{"compound": "an isolated pair of neutral Ni and Ba atoms", "system": "lowest electronic state found, relative to the separate atoms", "method": "scalar-relativistic PBE0", "remark": "not checked against measurements", "interaction energy ΔE_int at 1.3 Å [eV]": 33.65, "interaction energy ΔE_int at 1.4 Å [eV]": 20.20, "interaction energy ΔE_int at 1.5 Å [eV]": 11.64, "interaction energy ΔE_int at 1.6 Å [eV]": 6.235, "interaction energy ΔE_int at 1.8 Å [eV]": 0.842, "interaction energy ΔE_int at 2 Å [eV]": -1.008}
{"compound": "an isolated pair of neutral He and Nb atoms", "system": "lowest electronic state found, relative to the separate atoms", "method": "scalar-relativistic ωB97M-V", "remark": "not checked against measurements", "interaction energy ΔE_int at 2.2 Å [eV]": 0.104}